Calculated properties

compound  space group  system  method  result
WPd3 intermetallic  I4/mmm  P = 10 GPa  PET-OMat-S (machine-learned potential)  frequency of the lowest Γ-point optical mode (negative values denote imaginary frequencies) 130.2 cm-1
silver(I) nitrate  R-3c  -  r²SCAN  frequency of the lowest Γ-point optical mode (negative values denote imaginary frequencies) -44.49 cm-1
Zn4S3Te  R3m  -  PBEsol  frequency of the lowest Γ-point optical mode (negative values denote imaginary frequencies) 39.26 cm-1
InGa3P2As2  R3m  -  r²SCAN  frequency of the lowest Γ-point optical mode (negative values denote imaginary frequencies) 44.55 cm-1
CaCuPtSi2 (calcium copper platinum silicide)  I-4m2  -  PBEsol  frequency of the lowest Γ-point optical mode (negative values denote imaginary frequencies) 95.69 cm-1
MgLu3O (magnesium lutetium oxide)  Pm-3m  -  HSE06  frequency of the lowest Γ-point optical mode (negative values denote imaginary frequencies) 101.7 cm-1
Al4NAs3  Amm2  (010) in-plane biaxial strain of +1%  r²SCAN  frequency of the lowest Γ-point optical mode (negative values denote imaginary frequencies) -81.76 cm-1
stannite Cu2CdSiTe4  I-42m  -  r²SCAN  frequency of the lowest Γ-point optical mode (negative values denote imaginary frequencies) 44.70 cm-1; isotropic average of the lattice thermal conductivity tensor at 300 K 5.202 W/(m K); lattice contribution to the thermal conductivity normal to the c axis at 300 K 5.494 W/(m K); lattice thermal conductivity parallel to c (300 K) 4.617 W/(m K); orientation-averaged phonon thermal conductivity at 300 K for isotopically pure material 5.303 W/(m K)